First-principles data

C₁₈H₁₃ClN₂O₂ [P1̄] by r2SCAN+rVV10 => H–Cl nearest-neighbor distance 2.04 Å